Computed values

With HSE06, we obtain for tetragonal PtNi [P4/mmm, tetragonal] (fixed RuPt cell) a computed band gap of 0.00 eV. Experiment gives unstrained Pt0.5Ni0.5 (alloy, disordered fcc, Fm-3m) a band gap of 0 eV (a metal, no gap).